First-principles data

Task: estimate the LAK on r2SCAN geometries result for an In atom (bonded to 6 O at 2.12 to 2.24 Å) in amorphous ternary oxide containing indium and zinc in a mole ratio of 2 to 1 (defect-free, quenched sample 1) (remark: such values missed their lab check, which had only other elements; a learned potential made the glass).
Answer: ¹¹⁵In quadrupolar coupling constant C_Q -109 MHz

Q: What does HSE06 on r2SCAN geometries give for an In atom (bonded to 5 O; to 6 O without the defect; 2.24 Å from the defect) at an O vacancy (charge +2; the missing O was bonded to 1 In, 2 Ga and 1 Zn; nearest metals In at 2.2 Å, Zn at 2.4 Å, Ga at 2.5 Å, Ga at 2.8 Å and In at 3.1 Å) in amorphous InGaZnO4 generated with a cooling rate of 3 K/ps (remark: such values missed their lab check, which had only other elements; a learned potential made the glass)?
A: The ¹¹⁵In quadrupolar coupling constant C_Q is -208 MHz.

Q: What does LAK on r2SCAN geometries give for an In atom (bonded to 5 O at 2.02 to 2.21 Å) in amorphous phase of In-Ga-Zn-O with 5:1:3 cation stoichiometry (defect-free, quenched sample 2) (remark: such values missed their lab check, which had only other elements; a learned potential made the glass; the sign means little, as η is near 1)?
A: The ¹¹⁵In quadrupolar coupling constant C_Q is -176 MHz.

Task: estimate the r2SCAN with semicore states result for an In atom (bonded to 5 O at 2.08 to 2.24 Å) (the lower in coupling of 2 such) in amorphous In-Zn oxide (In:Zn = 5:1) (defect-free, quenched sample 2) (remark: such values missed their lab check, which had only other elements; a learned potential made the glass).
Answer: ¹¹⁵In quadrupolar coupling constant C_Q 262 MHz

Q: What does DFT-r2SCAN give for an In atom (bonded to 6 O; 3.41 Å from the defect) at interstitial H (charge -1; as a hydroxyl; nearest metals Ga at 2.4 Å, In at 2.8 Å, In at 3.0 Å, In at 3.1 Å and In at 3.1 Å) in amorphous phase of In-Ga-Zn-O with 10:1:1 cation stoichiometry (remark: such values missed their lab check, which had only other elements; a learned potential made the glass; metals trap two of the electrons, and in HSE06 such forms are almost never as stable as charge +1; includes a lasting rearrangement of the glass)?
A: The ¹¹⁵In quadrupolar coupling constant C_Q is -141 MHz and the quadrupolar asymmetry is 0.60.

Task: estimate the LAK on r2SCAN geometries result for an In atom (bonded to 5 O; 3.73 Å from the defect) at interstitial H (charge +1; as a hydroxyl; nearest metals In at 2.5 Å, In at 2.6 Å, In at 2.9 Å, In at 3.2 Å and Zn at 3.2 Å) in amorphous ternary oxide containing indium and zinc in a mole ratio of 1 to 1 (remark: such values missed their lab check, which had only other elements; a learned potential made the glass; includes a lasting rearrangement of the glass).
Answer: ¹¹⁵In quadrupolar coupling constant C_Q 172 MHz

Q: What does DFT-r2SCAN give for an In atom (with a share of the trapped electrons; neighbours O at 2.08, 2.11, 2.21 and 2.27 Å; nearest metal In at 3.03 Å; 2.26 Å from the defect) at an O vacancy holding one H (charge -1; as H on metal; the missing O was bonded to 2 In and 1 Ga; nearest metals In at 1.9 Å, Ga at 2.1 Å, In at 2.3 Å, Zn at 2.7 Å and Zn at 3.2 Å) in amorphous phase of In-Ga-Zn-O with 2:1:1 cation stoichiometry (remark: such values missed their lab check, which had only other elements; a learned potential made the glass; it may ionize in a larger cell; metals trap two of the electrons, and in HSE06 such forms are almost never as stable as charge +1)?
A: The ¹¹⁵In quadrupolar coupling constant C_Q is 201 MHz and the quadrupolar asymmetry is 0.13.

Task: estimate the DFT-r2SCAN result for an In atom (bonded to 6 O; to 5 O without the defect; 2.84 Å from the defect) at an O vacancy holding one H (charge -1; as H on metal; the missing O was bonded to 4 In; nearest metals In at 1.8 Å, In at 2.0 Å, In at 2.6 Å, In at 2.8 Å and In at 3.4 Å) in amorphous phase of In-Ga-Zn-O with 4:1:1 cation stoichiometry (remark: such values missed their lab check, which had only other elements; a learned potential made the glass; it may ionize in a larger cell; metals trap two of the electrons, and in HSE06 such forms are almost never as stable as charge +1).
Answer: ¹¹⁵In quadrupolar coupling constant C_Q 300 MHz and quadrupolar asymmetry 0.69

Task: estimate the DFT-r2SCAN result for an In atom (bonded to 5 O; 3.84 Å from the defect) at an O vacancy (charge +2; the missing O was bonded to 3 Ga; nearest metals Ga at 1.7 Å, Ga at 1.9 Å, Zn at 3.1 Å, Zn at 3.3 Å and Ga at 3.4 Å) in amorphous phase of In-Ga-Zn-O with 1:3:2 cation stoichiometry (remark: such values missed their lab check, which had only other elements; a learned potential made the glass; includes a lasting rearrangement of the glass).
Answer: ¹¹⁵In quadrupolar coupling constant C_Q -244 MHz and quadrupolar asymmetry 0.48

Task: estimate the LAK on r2SCAN geometries result for an In atom (bonded to 6 O; 3.80 Å from the defect) at an O vacancy holding one H (charge +1; as H on metal; the missing O was bonded to 2 In and 1 Zn; nearest metals In at 2.0 Å, Zn at 2.1 Å, In at 2.1 Å, Ga at 3.5 Å and In at 3.5 Å) in amorphous In-Ga-Zn oxide (In:Ga:Zn = 4:2:3) (remark: such values missed their lab check, which had only other elements; a learned potential made the glass).
Answer: ¹¹⁵In quadrupolar coupling constant C_Q -104 MHz

Task: estimate the HSE06 on r2SCAN geometries result for an In atom (bonded to 6 O; 3.52 Å from the defect) at interstitial H (charge -1; as H on metal; nearest metals In at 1.8 Å, In at 2.2 Å, Ga at 2.3 Å, In at 2.6 Å and Ga at 3.5 Å) in amorphous ternary oxide containing indium and gallium in a mole ratio of 2 to 1 (remark: such values missed their lab check, which had only other elements; a learned potential made the glass; usually not the lowest form at this charge).
Answer: ¹¹⁵In quadrupolar coupling constant C_Q 136 MHz

Q: What does DFT-r2SCAN give for an In atom (bonded to 6 O; to 4 O without the defect; 2.75 Å from the defect) at interstitial H (charge -1; as a hydroxyl; nearest metals In at 2.6 Å, In at 2.6 Å, In at 2.8 Å, In at 2.9 Å and In at 3.0 Å) in amorphous In2O3 (remark: such values missed their lab check, which had only other elements; a learned potential made the glass; it may ionize in a larger cell; metals trap two of the electrons, and in HSE06 such forms are almost never as stable as charge +1; includes a lasting rearrangement of the glass)?
A: The ¹¹⁵In quadrupolar coupling constant C_Q is -193 MHz and the quadrupolar asymmetry is 0.74.

Q: What does DFT-r2SCAN give for an In atom (bonded to 5 O at 2.05 to 2.27 Å) in amorphous phase of In-Ga-Zn-O with 2:2:1 cation stoichiometry (defect-free, quenched sample 6) (remark: such values missed their lab check, which had only other elements; a learned potential made the glass; the sign means little, as η is near 1)?
A: The ¹¹⁵In quadrupolar coupling constant C_Q is -157 MHz and the quadrupolar asymmetry is 0.95.

Task: estimate the LAK on r2SCAN geometries result for an In atom (bonded to 5 O and 1 H; to 6 O without the defect; 1.95 Å from the defect) at an O vacancy holding two H (charge +2; as one H on metal and a hydroxyl; the missing O was bonded to 1 In and 2 Ga; nearest metals In at 2.0 Å, Ga at 2.2 Å, Ga at 2.2 Å, Ga at 3.2 Å and In at 3.3 Å) in amorphous In-Ga oxide (In:Ga = 1:1) (remark: such values missed their lab check, which had only other elements; a learned potential made the glass; the structure isn't a minimum in HSE06).
Answer: ¹¹⁵In quadrupolar coupling constant C_Q 135 MHz

Q: What does DFT-r2SCAN give for an In atom (bonded to 5 O; 3.18 Å from the defect) at interstitial H (charge -1; as a hydroxyl; nearest metals Zn at 2.5 Å, Ga at 2.6 Å, In at 2.8 Å, In at 2.9 Å and In at 3.0 Å) in amorphous In-Ga-Zn oxide (In:Ga:Zn = 2:3:1) (remark: such values missed their lab check, which had only other elements; a learned potential made the glass; metals trap two of the electrons, and in HSE06 such forms are almost never as stable as charge +1; includes a lasting rearrangement of the glass)?
A: The ¹¹⁵In quadrupolar coupling constant C_Q is -316 MHz and the quadrupolar asymmetry is 0.64.

Task: estimate the DFT-r2SCAN result for an In atom (bonded to 5 O; 3.89 Å from the defect) at an O vacancy (charge +2; the missing O was bonded to 1 Ga and 3 Zn; nearest metals Ga at 1.8 Å, Zn at 2.0 Å, Zn at 2.2 Å, Zn at 2.7 Å and In at 3.6 Å) in amorphous phase of In-Ga-Zn-O with 2:1:2 cation stoichiometry (remark: such values missed their lab check, which had only other elements; a learned potential made the glass; the sign means little, as η is near 1).
Answer: ¹¹⁵In quadrupolar coupling constant C_Q -247 MHz and quadrupolar asymmetry 0.94

Q: What does HSE06 on r2SCAN geometries give for an In atom (bonded to 5 O at 2.06 to 2.21 Å) in amorphous In-Ga-Zn oxide (In:Ga:Zn = 1:3:6) (defect-free, quenched sample 3) (remark: such values missed their lab check, which had only other elements; a learned potential made the glass)?
A: The ¹¹⁵In quadrupolar coupling constant C_Q is 271 MHz.

Q: What does DFT-r2SCAN give for an In atom (bonded to 5 O; 3.70 Å from the defect) at an O vacancy holding one H (charge +1; as H on metal; the missing O was bonded to 1 In, 1 Ga and 2 Zn; nearest metals Zn at 2.0 Å, Zn at 2.0 Å, In at 2.5 Å, Ga at 2.9 Å and Ga at 3.2 Å) in amorphous phase of In-Ga-Zn-O with 3:1:2 cation stoichiometry (remark: such values missed their lab check, which had only other elements; a learned potential made the glass)?
A: The ¹¹⁵In quadrupolar coupling constant C_Q is 225 MHz and the quadrupolar asymmetry is 0.58.